DFT results

TS of the protolysis GeCl2(NH2)2(g) + NH3(g) → GeCl(NH2)3(g) + HCl(g), on the S = 0 spin surface by ωB97X-D3(BJ) -> absolute value of the imaginary frequency 360 cm-1, sum of Hirshfeld charges on the atoms of the first reactant -0.16 e
transition state of the gas-phase protolysis Al(CH3CH(CH3)O)(CH3)2 + PH3 → Al(CH3CH(CH3)O)(CH3)(PH2) + CH4, on the S = 0 spin surface by ωB97X-D3(BJ) -> absolute value of the imaginary frequency 1307 cm-1, r(Al–H) for the extra bond linking the two reactants 1.72 Å, Al–H Mayer BO (additional inter-reactant bond) 0.24, sum of Hirshfeld charges on the atoms of the first reactant 0.00 e
TS of the protolysis WCl4F2(g) + HF(g) → WCl3F3(g) + HCl(g), on the S = 0 spin surface by ωB97X-D3(BJ) -> absolute value of the imaginary frequency 463 cm-1, sum of Hirshfeld charges on the atoms of the first reactant 0.05 e
TS of the protolysis SiClI(CH3)2(g) + HI(g) → SiClI2CH3(g) + CH4(g), on the S = 0 spin surface by ωB97X-D3(BJ) -> absolute value of the imaginary frequency 354 cm-1, r(Si–H) for the extra bond linking the two reactants 1.81 Å, Si–H Mayer BO (additional inter-reactant bond) 0.20, sum of Hirshfeld charges on the atoms of the first reactant 0.29 e
the transition state of the gas-phase ligand exchange ReF6 + AlCl3 → ReClF5 + AlCl2F, doublet path, step 2 of 2 by ωB97X-D3(BJ) -> absolute value of the imaginary frequency 76 cm-1, sum of Hirshfeld charges on the atoms of the first reactant -0.05 e, spin density summed over the first reactant's atoms 0.97